| Compound | Symmetry | Functional | Result |
|---|---|---|---|
| La2RhIr4B4 | Fmmm | DFT (r2SCAN) | mean atoms-in-molecules (AIM) charge on La 1.59 e; mean atoms-in-molecules (AIM) charge on Rh -0.50 e; mean atoms-in-molecules (AIM) charge on Ir -0.64 e; mean atoms-in-molecules (AIM) charge on B -0.03 e |
| PaOsSn | P-62m | DFT (r2SCAN) | mean atoms-in-molecules (AIM) charge on Pa 1.55 e; mean atoms-in-molecules (AIM) charge on Os -1.59 e; mean atoms-in-molecules (AIM) charge on Sn 0.04 e |